DFT results

We ran r2SCAN+rVV10 on the reaction OH(surface) + HF(g) → F(surface) + H2O(g) on amorphous HfO2 with 6.7 OH per nm², after replacing 6.7 OH per nm² by F (1.20 nm² cell) (remark: not checked against measurements; a rebuilt layer, which a real surface needn't reach; one patch of a glass that a learned potential made) and found that its ΔE_r averaged over coverage from 0 to this value is -0.39 eV and its incremental reaction energy, averaged from 5.0 per nm² up to this coverage is -0.15 eV.